Compound & Space group & Case & Theory & Average DOS within approximately ±0.4 eV of the Fermi level [states/eV per atom] \\
\hline
NbMoC2 & P-3m1 & neutral Nb vacancy, 36-atom cell & PBEsol & 0.572 \\